Simulation summary

* Ni2AuZn [Pmmn]: GAM density of states within about 0.2 eV of the Fermi level 0.774 states/eV per atom
* Ta$_3$Au$_2$ [I4/mmm, no. 139], (001) face, 7.6 Å film: HSE03 work function 4.84 eV